Calculated properties

* near-interface O vacancy complexed with 2 F atoms at a-Al2O3/monolayer MoS2, 1.5 Å into the amorphous Al2O3 from interface 1: HSE06+D3(BJ) (remark: one site in one model; not checked against measurements) E_b relative to 2 free F atoms (positive if bound), at fixed charge q = 0 12.46 eV